DFT results

interfacial S in the Rh(111)/SiO2(0001) coincidence interface (crystalline SiO2, α-quartz structure, O-terminated), most stable site, one solute atom per 0.81 nm², matched at 13:4 surface cells, rotated by 13.9°, SiO2 strained by -1.5% and -1.5% by r²SCAN (remark: an idealized interface, with no sites tried inside the SiO2) -> shortest S-Rh distance from the solute 2.31 Å, Bader charge of the S solute -0.33 e, Voronoi volume of the S solute 15.8 Å³
S-doped Σ11 (113)[1-10] symmetric tilt grain boundary in fcc Rh, most stable site, one solute atom per 0.84 nm² by r²SCAN -> shortest S-Rh distance from the solute 2.18 Å, Bader charge of the S solute -0.31 e, Voronoi volume of the S solute 9.9 Å³
S segregant at the Al-terminated Rh(111)/α-Al2O3(0001) coincidence interface, most stable site, one solute atom per 0.75 nm², matched at 3:1 surface cells, rotated by 30°, Al2O3 strained by -2.2% and -2.2% by r²SCAN (remark: an idealized interface, with no sites tried inside the Al2O3; the host has moments that may be an artifact) -> shortest S-Rh distance from the solute 2.31 Å, shortest S-O distance from the solute 2.83 Å, shortest S-Al distance from the solute 2.94 Å, Bader charge of the S solute -0.37 e, Voronoi volume of the S solute 13.4 Å³